TiN (#225), dissolved Zn, chemical-potential range limited by precipitation of the pure elements or by vacancies forming spontaneously, without other compounds as competing phases by optB86b-vdW on r2SCAN geometries (remark: not checked against measurements) → equilibrium interstitial diffusion activation energy Q in the Ti-rich limit, measured from its lowest-energy site 7.19 eV, equilibrium interstitial diffusion activation energy Q in the N-rich limit, measured from its lowest-energy site 9.70 eV
MoSi₂ (#139), dissolved Ge, chemical-potential range limited by precipitation of the pure elements or by vacancies forming spontaneously, without other compounds as competing phases by optB86b-vdW on r2SCAN geometries (remark: not checked against measurements; may not be converged with the cell's size; a lower, disordered structure isn't counted; this route is in doubt) → equilibrium interstitial diffusion activation energy Q in the Mo-rich limit, measured from its lowest-energy site 6.57 eV, equilibrium interstitial diffusion activation energy Q in the Si-rich limit, measured from its lowest-energy site 5.88 eV
MoC (#187), dissolved Ru, chemical-potential range limited by precipitation of the pure elements or by vacancies forming spontaneously, without other compounds as competing phases by PBEsol on r2SCAN geometries (remark: not checked against measurements) → equilibrium interstitial diffusion activation energy Q in the Mo-rich limit, measured from its lowest-energy site 9.30 eV, equilibrium interstitial diffusion activation energy Q in the C-rich limit, measured from its lowest-energy site 9.75 eV
ZrN (#225), dissolved Si, chemical-potential range limited by precipitation of the pure elements or by vacancies forming spontaneously, without other compounds as competing phases by RPBE on r2SCAN geometries (remark: not checked against measurements; this route is in doubt) → equilibrium interstitial diffusion activation energy Q in the Zr-rich limit, measured from its lowest-energy site 7.20 eV, equilibrium interstitial diffusion activation energy Q in the N-rich limit, measured from its lowest-energy site 7.27 eV
Mo₂N (#141), dissolved Al, chemical-potential range limited by precipitation of the pure elements or by vacancies forming spontaneously, without other compounds as competing phases by optB86b-vdW on r2SCAN geometries (remark: not checked against measurements; the host's order may not be its lowest; the perfect host can distort, which makes this less sure; a lower, rearranged form of the interstitial may be missing; a lower, disordered structure isn't counted; this route is in doubt) → equilibrium interstitial diffusion activation energy Q in the Mo-rich limit, measured from its lowest-energy site 6.29 eV, equilibrium interstitial diffusion activation energy Q in the N-rich limit, measured from its lowest-energy site 6.54 eV
WC (#187), dissolved Na, chemical-potential range limited by precipitation of the pure elements or by vacancies forming spontaneously, without other compounds as competing phases by PBEsol on r2SCAN geometries (remark: not checked against measurements) → equilibrium interstitial diffusion activation energy Q in the W-rich limit, measured from its lowest-energy site 6.65 eV, equilibrium interstitial diffusion activation energy Q in the C-rich limit, measured from its lowest-energy site 7.14 eV
Ta₂C (#164), dissolved Ag, chemical-potential range limited by precipitation of the pure elements or by vacancies forming spontaneously, without other compounds as competing phases by RPBE on r2SCAN geometries (remark: not checked against measurements; a lower, disordered structure isn't counted; this route is in doubt) → equilibrium interstitial diffusion activation energy Q in the Ta-rich limit, measured from its lowest-energy site 6.86 eV, equilibrium interstitial diffusion activation energy Q in the C-rich limit, measured from its lowest-energy site 7.85 eV
TiSi2 (Fddd), dissolved In, rich limits set by the pure elements or spontaneous vacancies, ignoring other compounds by RPBE on r2SCAN geometries (remark: not checked against measurements) → equilibrium interstitial diffusion activation energy Q in the Ti-rich limit, measured from its lowest-energy site 4.31 eV, equilibrium interstitial diffusion activation energy Q in the Si-rich limit, measured from its lowest-energy site 3.54 eV